* VCs₃O₄ (Imm2): LAK calculated electronic band gap 4.0 eV
* NbTaZr₂Ge₂ (Immm), +2.4% biaxial strain parallel to (001), zero out-of-plane strain: PET-OMAD-S (machine-learned potential) strain energy 19.73 meV atom⁻¹, half-trace of the in-plane stress tensor (compression negative) 6.897 GPa
* PdFe₂Mn₃ (P3m1): PBEsol (remark: not the ground state; doubtful) magnetization M 0.4 μB per atom
* VSn2 (Fddd): r²SCAN θD^el 323.4 K